Formula  Space group  System  Method  Result
NbCo2Cu  Fm-3m  Ag substituting for Cu, 1 in 8  LAK  density of states within about 0.4 eV of the Fermi level 0.452 states/eV per atom
zircon-type EuCrO4(110) surface  -  d_slab = 5.2 Å  DFT (PBEsol)  surface energy 0.6 J/m2
vacancy-ordered double perovskite Rb2HfCl6  Fm-3m  neutral Hf interstitial, 36-atom cell, from the pure elements  DFT (PBEsol)  formation energy 3.9 eV
tetragonal BaPt2Zn4(100) surface  P42/mnm  d_slab = 7.9 Å  DFT (r2SCAN)  density of states within about 0.2 eV of the Fermi level 0.345 states/eV per atom
D024 TiPd3  P63/mmc  Au substituting for Pd (site 1 of 2), 1 in 36  r²SCAN+SOC  density of states within about 0.4 eV of the Fermi level 0.508 states/eV per atom
monoclinic Mg2PdAu8(110) surface  C2/m  d_slab = 11.6 Å  EAM (force field)  surface energy 1.0 J/m2
orthorhombic TiWB2(110) surface  Amm2  d_slab = 5.5 Å  DFT (PBEsol)  surface energy 3.6 J/m2
rhombohedral ZnAlAsS  R3m  -  DFT (r2SCAN)  lattice constant a 3.932 Å; lattice constant c 19.07 Å
monoclinic V10Co(001) surface  C2/m  d_slab = 11.1 Å  MEAM (force field)  surface energy 2.7 J/m2
rhombohedral Ca2BiSbO6  R3  neutral O vacancy (4-fold site), 40-atom supercell, elemental reference states  DFT (r2SCAN)  formation energy 4.2 eV
tetragonal ordered Mg0.5Zn0.5Pd  P4/mmm  -  DFT (PBEsol)  density of states within about 0.4 eV of the Fermi level 0.228 states/eV per atom; shear modulus (Hill average) 56.59 GPa; Young's modulus (Hill average) 148.8 GPa; elastic constant C11 194.2 GPa; elastic constant C12 103.5 GPa; elastic constant C13 114.0 GPa
cubic BaAu4Bi  F-43m  -  AM05  density of states within about 0.4 eV of the Fermi level 0.308 states/eV per atom
tetragonal MgCo5Ga4(110) surface  P4/mmm  d_slab = 8.1 Å  DFT (PBEsol)  density of states within about 0.2 eV of the Fermi level 1.062 states/eV per atom; spin polarisation near the Fermi level -49.15 %; largest spin moment on one atom 0.785 μB
tetragonal TiPd5Si  P4/mmm  neutral Pd vacancy (11-fold site), 28-atom supercell, elemental reference states  DFT (PBEsol)  formation energy 2.3 eV
tetragonal ZrAg5  P4/mmm  -  PET-MAD-S 1.6 (machine-learned potential)  shear modulus (Hill average) 30.10 GPa; Young's modulus (Hill average) 81.27 GPa; elastic constant C11 112.4 GPa; elastic constant C12 73.65 GPa; elastic constant C13 81.17 GPa; elastic constant C33 116.0 GPa
tetragonal MnIn  P4/mmm  -  DFT (PBEsol)  elastic constant C13 71.84 GPa; elastic constant C33 130.2 GPa; elastic constant C44 71.66 GPa; largest spin moment on one atom 2.870 μB; Poisson's ratio (Hill average) 0.258; longitudinal speed of sound in a polycrystal 4.456 km/s